Simulation summary

ZrPdAuAl (Imm2) was studied in PET-OMAD-S (machine-learned potential) (remark: doubtful: the cell and its end members may not have kept one structure), where its alloy formation enthalpy from the Fm$\bar{3}$m parent compounds ZrAu$_2$Al and ZrPd$_2$Al equals 0.324 meV per atom.